Simulation summary

1. AgAuBr₂ in Ibam: vdW-DF-cx computed least direct gap 1.85 eV
2. ZnBe₂I₄Br₂ in P4̄n2: r2SCAN+rVV10 computed least direct gap 3.76 eV
3. K₂ZnGeO₄ in I4̄: DFT-HSE06 computed least direct gap 4.71 eV
4. BaCdSbF in P4/nmm: DFT-HSE06 computed least direct gap 0.87 eV
5. K₂TiS₃ in Cmcm: r2SCAN+rVV10 computed least direct gap 1.36 eV
6. KAlO₂ in I4̄2d: DFT-HSE06 computed least direct gap 5.81 eV
7. InSn₂Cl₅ in C2/m: DFT-HSE06 computed least direct gap 2.58 eV, computed band gap with spin-orbit coupling 2.54 eV
8. KMnP in P4/nmm: DFT-HSE06 computed least direct gap 2.05 eV
9. Bi₂ThO₅ in C2/m: DFT-HSE06 computed least direct gap 3.67 eV
10. InSe in C2/m: DFT-HSE06 computed least direct gap 1.39 eV; vs observed: InSe (rhombohedral, R3m): smallest direct gap = 1.35 eV
11. NaAlSi₃O₈ in Pc: DFT-HSE06 computed least direct gap 6.94 eV
12. KCrS in P4/nmm: DFT-HSE06 computed least direct gap 0.43 eV